DFT results

[ωB97X-D3(BJ)] transition state of the gas-phase ligand exchange Pt(acac)2 + BH3 → PtH(acac) + BH2OC(CH3)(CHC(CH3)(O)), singlet path; acac: acetylacetonate: unsigned imaginary frequency νi = 328 1/cm, total Hirshfeld charge of the reactant 1 fragment = 0.35 e
[ωB97X-D3(BJ)] first-order saddle point on the gas-phase protolysis pathway from GeCl4 + HI to GeCl3I + HCl, singlet path: unsigned imaginary frequency νi = 629 1/cm, bond length d_Cl–I of the additional bond between the two reacting species = 3.22 Å, MBO(Cl–I) for the additional bond between reactants 1 and 2 = 0.13, total Hirshfeld charge of the reactant 1 fragment = 0.00 e